Simulation summary

We ran r2SCAN+rVV10 on the band of the bend of OH bonded to Hf and Si (the lower in wavenumber of 2 such; one mode per cell) at the reacting site before the step Hf-O-H* + InMe3 → Hf-O-InMe2* + CH4 (earlier: HfCl4 binds at O-H and loses Cl as HCl, then H2O replaces the grafted group's Cl with OH, releasing HCl (three times)) on α-cristobalite SiO2(101) with 4.9 single silanols per nm² (1.6 nm² cell) (remark: such values missed their lab check in r2SCAN+rVV10; less sure, as it couples to atoms that were held) and found that its wave number (harmonic) is 521 cm-1.